compound	case	theory	vertical rise Δz of O at 4.86 fs [Å]	vertical rise Δz of O at 10.49 fs [Å]	vertical rise Δz of O at 16.59 fs [Å]	vertical rise Δz of O at 26.66 fs [Å]	vertical rise Δz of O at 39.33 fs [Å]	vertical rise Δz of O at 54.89 fs [Å]
initially clean Al(110) with 13.3 O atoms added per nm²	recoil ejection of O from the surface, kick along the outward normal to the O atom, which has 2 O-Al bonds to the surface and is outermost, 0.90 nm² cell at 0 K, one trajectory after a recoil of 10.72 eV	r²SCAN molecular dynamics	0.54	1.07	1.50	2.02	2.54	3.06